Computed values

Zr3NbGa2C2 (P-3m1), P-3m1 order with 0% unlike pairs | OFR2 (remark: doubtful: it includes the strain energy of another functional's geometry) | formation energy: -0.77 eV per atom
monoclinic Sn₄AuP₂ (C2/m) | SevenNet-0 (machine-learned potential) (remark: without LO-TO splitting) | highest optical phonon frequency at Γ: 278 1/cm
rhombohedral Co₃AlSc₂ (R3̄m), constrained to the Sc₂FeCo₃ lattice | DFT (LDA) | calculated band gap: 0.00 eV
trigonal Hf₃Si₅C₈ (P3m1) | DFT-r2SCAN (remark: doubtful) | hole effective mass mh* harmonically averaged over directions: 1.036 m0
hexagonal InCa₂ (P6̄2m), constrained to the Sr₂In lattice | DFT-r2SCAN | bulk modulus B: 12 GPa
orthorhombic AgNiRhIr (Cmm2) | PBEsol+DMFT | largest persistent d-electron local moment in the paramagnet: 0.367 Bohr magnetons | largest instantaneous d-shell magnetic moment: 1.277 Bohr magnetons | quasiparticle mass enhancement: 1.505
tetragonal IrPdSi₂ (P4mm) | DFT (LDA) | lowest optical phonon frequency at Γ (imaginary shown as negative): 125.3 1/cm
NaPuCO5 (P63/mmc), +1.2% biaxial strain in the (11-20) plane | DFT-PBEsol | lattice parameter a: 5.055 Å | c: 9.413 Å | ρ_calc: 5.777 g/cc | mean NN distance: 1.675 Å | shortest Na–neighbor distance in the first coordination shell: 2.849 Å | largest Na–ligand distance in the first coordination shell: 2.999 Å
rhombohedral Sc₅SeTe₄ (R3̄m) | MACE-MPA-0 (machine-learned potential) | formation energy: -1.22 eV per atom
rhombohedral NiGeO₃ (R32) | DFT-r2SCAN | formation energy: -1.53 eV per atom
orthorhombic Sn₃TiO₈ (Immm), -1% (001) biaxial strain | MACE-MPA-0 (machine-learned potential) | atomic volume: 11.9 Å3/atom
PdCuSn6 (P-1) | DFT-PBEsol | ρ_calc: 7.849 g/cc | mean NN distance: 2.621 Å | lattice parameter a: 6.353 Å | lattice parameter b: 6.357 Å | c: 6.459 Å | mean Cu-site bond distance (CN = 6): 2.615 Å
tetragonal Ga₃Au₄La (P4/mmm) | PET-OMAD-S (machine-learned potential) | shear modulus (VRH average): 18.72 GPa | E_Hill: 52.77 GPa | elastic modulus C11: 126.4 GPa | elastic modulus C12: 66.80 GPa | elastic modulus C13: 85.84 GPa | elastic modulus C33: 156.5 GPa
rhombohedral AgAlF₆ (R3̄) | DFT-r2SCAN | ρ_calc: 4.407 g/cc | mean NN distance: 1.842 Å | lattice parameter a: 4.899 Å | c: 13.53 Å | mean Al-site bond distance (CN = 6): 1.807 Å
Cu2GaAlSe4 (Fmm2) | DFT-r2SCAN | lattice parameter a: 7.835 Å | lattice parameter b: 7.842 Å | c: 11.29 Å | ρ_calc: 5.167 g/cc | mean NN distance: 2.408 Å
hexagonal Ni₅Co (P6̄2m), (0001) in-plane biaxial strain of +2%, no out-of-plane cell relaxation | DFT-r2SCAN | density of states within about 0.2 eV of the Fermi energy: 1.422 states/eV per atom | degree of spin polarisation around EF: -79.23 % | maximum atom-resolved spin moment: 2.068 Bohr magnetons | E_strain: 12.25 meV per atom | average in-plane stress (tensile positive): 9.191 GPa
tetragonal Co₂Si₃ (P4̄c2) | DFT-r2SCAN | formation energy: -0.19 eV per atom
tetragonal In₅Ta₄Zn (P4/mmm), constrained to the ZnZr₄In₅ lattice | DFT-HSE06 | density of states within about 0.2 eV of the Fermi energy: 0.601 states/eV per atom
monoclinic Ge₄SSe₃ (Pm), uniaxial strain ε = -2% along [010] | mBJ | hole effective mass mh* harmonically averaged over directions: 0.991 m0
tetragonal Al₂Co (I4/mmm) | DFT-PBEsol | calculated band gap: 0.00 eV
monoclinic Al₆NiCu₃Co₂ (Pm), uniaxial strain ε = +4.5% along [001] | DFT-PBEsol | density of states within about 0.4 eV of the Fermi energy: 0.386 states/eV per atom | E_strain: 14.73 meV per atom | uniaxial stress σ (positive in tension): 8.840 GPa
La6InSn2 (P-62m) | PET-OMat-S (machine-learned potential) | elastic modulus C44: 20.35 GPa | Voigt-Reuss-Hill Poisson ratio ν_VRH: 0.359 | longitudinal wave speed cL in a polycrystal: 2.874 km s⁻¹ | transverse elastic wave velocity in the polycrystal: 1.349 km s⁻¹ | Debye temperature ΘD from the average sound velocity: 139.6 K
monoclinic LiGe₂P₃ (Cc) | PBEsol+D3(BJ) | hole effective mass mh* harmonically averaged over directions: 0.247 m0
orthorhombic HfBa₂STe₂Se (Immm), +0.8% (010) biaxial strain | M11 | calculated minimum direct band gap: 5.416 eV